Compound & Symmetry & System & Theory & Remark & Ionization potential [eV] & measured \\
\hline
AlGa$_{2}$P$_{2}$As & P3m1 & (11$\bar{2}$0) facet, 5.9 Å film & HSE06@PBE & - & 5.85 & - \\
cadmium(II) chloride & - & Vac$_\text{Cl}^{0}$ defect in a sheet, under +0.8% of biaxial strain in its plane, 36-atom cell & PBE+D4 & doubtful & 5.16 & - \\
chalcopyrite AgGaSe2 & I-42d & (110) surface, 8.4 Å film & HSE06 & - & 6.31 & - \\
ordered Sn$_{0.5}$Ge$_{0.5}$ & P6$_{3}$mc & (10$\bar{1}$0) facet, 3.7 Å film, hydrogen-capped & LDA & - & 4.94 & - \\
zinc-blende mercuric selenide & F$\bar{4}$3m & (1 1 0) facet, 6.6 Å film & r2SCAN+D3(BJ) & - & 5.46 & HgSe (F-43m): ionisation energy = 5.8 eV (photoelectric threshold) \\
Zn2SeTe & P3m1 & (11-20) surface, 8.2 Å film & HSE06@PBE & - & 5.99 & - \\
MoSSe & P-3m1 & sheet, 1 layer & LDA+SOC & doubtful & 5.43 & - \\
BiSnSbTe$_{4}$ & R3m & sheet, 1 layer & HSE06 & doubtful & 5.13 & - \\